Simulation summary

Sc3Y2Ga2N7 (space group R3m) / HLE16 / calculated band-gap energy 0.84 eV
CaCuBi (space group Pnma) / DFT (PBEsol) / Voigt–Reuss–Hill shear modulus 30.78 GPa / VRH Young's modulus 77.85 GPa / ΔE relative to P63/mmc -1.53 meV atom⁻¹ / Hill-averaged Poisson ratio 0.265 / longitudinal wave speed cL in a polycrystal 3.579 km/s / aggregate shear-wave velocity VS 2.024 km/s
Ba2TaNbO6 (space group P4/mmm) / AM05 / N(E) within ~0.2 eV of EF 0.256 states/eV per atom
RhNi7 (space group Fm-3m) / PET-OMat-S (machine-learned potential) / bulk elastic modulus 200 GPa
NbSnPtS6 (space group P3m1), 4 GPa / DFT-LDA / atomic volume 17.6 A^3/atom
Co7Al (space group Fm-3m), +0.75% isotropic strain within the (001) plane / PET-OMat-S (machine-learned potential) / atomic volume 11.1 A^3/atom
Y3Cd4Al2 (space group C2/m) / hybrid DFT (HSE06) / N(E) within ~0.2 eV of EF 0.544 states/eV per atom
lead(II) oxide (PbO) (space group Pnma) / sX-LDA / calculated band-gap energy 2.26 eV [lab value: PbO (litharge (α, tetragonal), P4/nmm): band gap 1.9 eV]
V2Mn2C3 (space group C2/m) / DFT (PBEsol) / calculated band-gap energy 0.00 eV
NbMoAl6 (space group Cmmm) / DFT-LDA / N(E) within ~0.4 eV of EF 0.361 states/eV per atom
InAlN2 (space group P-3m1) / hybrid DFT (HSE06) (remark: doubtful: it includes the strain energy of another functional's geometry) / E_f -0.43 eV/atom
Rb2TaNbO6 (space group Imm2), +2.25% shear strain between [010] and [100] / DFT (PBEsol) / calculated band-gap energy 2.06 eV
AgAuB2S4 (space group I-4) / DFT (r2SCAN) / conduction-band effective mass 0.31 m₀
fluorite-type PtAl2 (space group Fm-3m) / SCAN+rVV10 / N(E) within ~0.2 eV of EF 0.375 states/eV per atom / average vF 10.35 10⁵ m/s
Ca2In (space group Pnma), +2% biaxial strain in the (001) plane / DFT (r2SCAN) / longest center-to-vertex distance in the Ca coordination polyhedron 4.147 angstrom / lattice strain Δd/d0 of the (001) planes -1.108 %
Mg6MnO8 (space group Fm-3m) / LDA+U / magnetization M 0.20 Bohr magnetons per atom